DFT results

Calculations on a surface W atom (bonded to O and 10 W, and to O of the adsorbate; 1.0 Å below the adsorbate-free surface's top heavy atom; one of 2 alike) beside the adsorbed product of the step MoO2Cl2 → MoO2Cl* + Cl* on 0.5 ML O(3-fold hollow)/W(110)-(2×1) (coverage 0.88 per nm²) with r2SCAN on r2SCAN+rVV10 geometries (remark: the product may have lower forms) yield a ground-state Bader charge of W of 0.70 e, a final-state partial charge on W from Bader analysis, including the charge of the core hole of 0.16 e and a range (max − min) of W 4f7/2 shifts over like atoms in the initial-state approximation of 0.09 eV.